| crystal | system | functional | remark | ¹⁷O a_iso [MHz] | smallest-magnitude principal value of the ¹⁷O hyperfine tensor [MHz] | intermediate-magnitude principal component of the oxygen-17 hyperfine interaction [MHz] | oxygen-17 principal hyperfine parameter A of largest magnitude [MHz] |
|---|---|---|---|---|---|---|---|
| underdense amorphous InGaZnO4 of density 5.53 g/cm³ | O atom (neighbours Ga at 1.81 Å (which has 4 O), Ga at 1.88 Å (4 O), In at 2.18 Å (4 O); 3.3 Å from the defect) at an O vacancy with one H 2.4 Å away (charge 0; as H on metal; the missing O was bonded to 2 In and 1 Zn; the metals nearest to the vacant site are In at 1.9 Å, In at 2.3 Å, Zn at 2.4 Å, In at 3.2 Å and Zn at 3.3 Å) | LAK on r2SCAN geometries | not checked against measurements; a learned potential made the glass; this form is never the stable one in HSE06 | -58.2 | -51.5 | -51.6 | -71.4 |
| amorphous In-Ga oxide (In:Ga = 1:5) | O atom (neighbours Ga at 1.89 Å (which has 3 O), Ga at 1.90 Å (4 O), Ga at 1.92 Å (4 O); 2.17 Å from the defect) at an O vacancy holding one H (charge 0; as H on metal; the missing O was bonded to 1 In and 2 Ga; nearest metals Ga at 1.7 Å, In at 1.9 Å, Ga at 2.3 Å, Ga at 3.3 Å and In at 3.4 Å) | r2SCAN | not checked against measurements; a learned potential made the glass; this form is never the stable one in HSE06 | -88.0 | -78.0 | -79.0 | -106 |
| a-In-Zn-O (cation ratio In:Zn = 1:5) | O atom (neighbours Zn at 1.96 Å (which has 4 O), In at 2.09 Å (5 O), Zn at 2.12 Å (5 O), In at 2.19 Å (4 O); 3.59 Å from the defect) at an O vacancy holding one H (charge 0; as H on metal; the missing O was bonded to 3 In; nearest metals In at 2.1 Å, In at 2.2 Å, In at 2.8 Å, In at 3.5 Å and Zn at 3.6 Å) | LAK on r2SCAN geometries | not checked against measurements; a learned potential made the glass; it may ionize in a larger cell; this form is never the stable one in HSE06 | -50.2 | -40.3 | -41.0 | -69.2 |
| amorphous indium gallium zinc oxide with an atomic ratio of In:Ga:Zn = 2:1:2 | O atom (neighbours Ga at 1.86 Å (which has 4 O), Zn at 2.08 Å (4 O), In at 2.22 Å (4 O), In at 2.31 Å (6 O); 4.06 Å from the defect) at an O vacancy holding one H (charge 0; as H on metal; the missing O was bonded to 1 In and 3 Zn; nearest metals Zn at 1.8 Å, Zn at 2.3 Å, Zn at 2.3 Å, In at 3.1 Å and Zn at 3.6 Å) | HSE06 on r2SCAN geometries | not checked against measurements; a learned potential made the glass; this form is never the stable one in HSE06 | -37.7 | -27.5 | -27.6 | -58.1 |